Q: What does PBEsol give for a neutral O vacancy (next to 1 Mo) in ordered W0.5Mo0.5O3 (space group P4mm) (under -1.6% of biaxial strain in the (001) plane, 32-atom cell)?
A: The average nearest-neighbor outward relaxation at the defect site is 0.520 angstrom and the maximum host-atom displacement is 0.520 angstrom.

Task: estimate the r2SCAN result for the (100) TiPtSiGe surface (space group Pmn2_1) (7.2 Å film).
Answer: average DOS within approximately ±0.2 eV of the Fermi level 0.690 states/eV per atom

Task: estimate the PBE+D3(BJ) result for a 2D slab of SnSSe (space group C2/m) (2 layers).
Answer: cleavage energy Ecl 0.4 J m⁻²

Q: What does PBEsol give for a 2D slab of InSbSeSTe (remark: doubtful)?
A: The ionization energy is 5.8 eV.